Simulation summary

compound	space group	system	method	remark	result
monoclinic HfO2	P21/c	Y on Hf's site next to Zr on Hf's site, charge 0, spin 1/2, about C1 symmetry, nucleus: O with 1 Zr at 1.99 Å, 1 Hf at 2.10 Å and 1 Y at 2.16 Å, 2.9 Å from the atom with the most spin	DFT-HSE06	-	Np↑ − Np↓ in the atom's PAW sphere 0.021 electrons
α-cristobalite SiO2(101) at a hydroxyl coverage of 4.9 nm⁻² (one OH per silanol Si)	-	reaction Zn-O-H* + SiCl4 → Zn-O-SiCl3* + HCl (next cycle's ligand exchange; following O-H* + ZnMe2 → O-ZnMe* + CH4 and then O-ZnMe* + H2O → O-Zn(OH)* + CH4; the grafted Zn is bonded to one O and one OH of the surface), 1.63 nm² cell	rev-vdW-DF2//r2SCAN+rVV10	r2SCAN+rVV10 missed its lab check on barriers; a higher saddle may lie on the way; other bonds change too	E_act, referenced to an intermediate 1.17 eV; ΔE‡ relative to separated reactants -0.14 eV; activation energy of the back reaction from an intermediate 1.18 eV